Simulation summary

| Crystal | Space group | Functional | Remark | SrPt4Sb6–SrPt4P6 mixing energy (C2/c endmembers as reference) [meV atom⁻¹] |
|---|---|---|---|---|
| P7 Pt8 Sb5 Sr2 | P1 | TPSS | doubtful: it includes the strain energy of another functional's geometry | 63.68 |